TlSrFe₂Cl₈ (C2/m, No. 12) / r2SCAN+U+rVV10 / states at the Fermi level per eV per atom of its element (Tl 6s): 0.016 / states at the Fermi level per eV per atom of its element (Tl 6p): 0.030 / states at the Fermi level per eV per atom of its element (Sr 4d): 0.049 / states at the Fermi level per eV per atom of its element (Fe 3d): 3.36 / states at the Fermi level per eV per atom of its element (Cl 3p): 0.19